{"formula": "cubic Co₂Pd₆B", "sg": "Fm3̄m", "xc": "r2SCAN meta-GGA", "magnetic moment [μB/atom]": 0.00}
{"formula": "tetragonal Ba₂Sr₂MnFeWSbO₁₂", "sg": "P4₂", "xc": "r2SCAN meta-GGA", "magnetic moment [μB/atom]": 0.00}
{"formula": "orthorhombic La₂NbO₄", "sg": "Ama2", "xc": "r²SCAN+rVV10", "magnetic moment [μB/atom]": 0.00}
{"formula": "SrLaVO4", "sg": "Cc", "xc": "r2SCAN meta-GGA", "magnetic moment [μB/atom]": 0.00}
{"formula": "BaSrAu2As2", "sg": "Pnnm", "xc": "r²SCAN+rVV10", "magnetic moment [μB/atom]": 0.00}
{"formula": "rhombohedral V₈O₉", "sg": "R3̄c", "xc": "r²SCAN+U", "magnetic moment [μB/atom]": 0.00}
{"formula": "(CH3F)2(Cl2)", "sg": "C2/m", "xc": "rev-vdW-DF2", "magnetic moment [μB/atom]": 0.00}
{"formula": "trigonal HfTiSe₃", "sg": "P3m1", "xc": "r²SCAN+rVV10", "magnetic moment [μB/atom]": 0.01}
{"formula": "orthorhombic TiInC", "sg": "Cmcm", "xc": "r2SCAN meta-GGA", "magnetic moment [μB/atom]": 0.00}
{"formula": "monoclinic TaV₂C₂", "sg": "P2₁/m", "xc": "r2SCAN meta-GGA", "magnetic moment [μB/atom]": 0.00}
{"formula": "tetragonal Mn₃MoN₄", "sg": "I4̄2m", "xc": "r2SCAN meta-GGA", "magnetic moment [μB/atom]": 0.00}
{"formula": "triclinic Cu₂AgP₂", "sg": "P1", "xc": "r²SCAN+rVV10", "magnetic moment [μB/atom]": 0.00}
{"formula": "monoclinic Ti₆CN₃", "sg": "P2₁/m", "xc": "r2SCAN meta-GGA", "magnetic moment [μB/atom]": 0.00}
{"formula": "tetragonal Ti₅NiN", "sg": "P4/mmm", "xc": "r2SCAN meta-GGA", "magnetic moment [μB/atom]": 0.27}
{"formula": "orthorhombic Rb₂CuS₂", "sg": "Immm", "xc": "r²SCANh", "magnetic moment [μB/atom]": 0.00}
{"formula": "monoclinic FePdSbO₅", "sg": "P2₁/c", "xc": "r²SCAN+U+rVV10", "magnetic moment [μB/atom]": 0.00}
{"formula": "KNaRuO4", "sg": "Pnna", "xc": "r2SCAN meta-GGA", "magnetic moment [μB/atom]": 0.00}
{"formula": "orthorhombic CrVSbTe₃", "sg": "Pnma", "xc": "r²SCAN+rVV10", "magnetic moment [μB/atom]": 0.00}
{"formula": "rhombohedral LuSc₃O₆", "sg": "R3", "xc": "r2SCAN meta-GGA", "magnetic moment [μB/atom]": 0.00}
{"formula": "tetragonal MnGe₂", "sg": "I4/mcm", "xc": "r2SCAN meta-GGA", "magnetic moment [μB/atom]": 0.00}
{"formula": "Zn3CoTe5", "sg": "Pmma", "xc": "r²SCAN+rVV10", "magnetic moment [μB/atom]": 0.11}
{"formula": "monoclinic Cu₂O₃", "sg": "C2/m", "xc": "r2SCAN meta-GGA", "magnetic moment [μB/atom]": 0.00}
{"formula": "Mn2AlSn3Si3", "sg": "I4/mmm", "xc": "r2SCAN meta-GGA", "magnetic moment [μB/atom]": 0.00}
{"formula": "SrInRhO4", "sg": "Pnma", "xc": "r2SCAN meta-GGA", "magnetic moment [μB/atom]": 0.00}